First-principles data

| compound | space group | theory | result |
|---|---|---|---|
| Ga2AlNAs2 | I-4m2 | PET-OMat-S (machine-learned potential) | lowest optical phonon at the zone centre (negative if imaginary) 76.52 cm⁻¹ |
| rhombohedral ordered In0.6Ga0.4N | #160 | PET-OMat-S (machine-learned potential) | lowest optical phonon at the zone centre (negative if imaginary) 57.69 cm⁻¹; mean lattice thermal conductivity at 300 K 47.00 W/(m K); lattice thermal conductivity across the c axis at 300 K 53.54 W/(m K); mean lattice thermal conductivity at 300 K with a single isotope of each element 48.37 W/(m K) |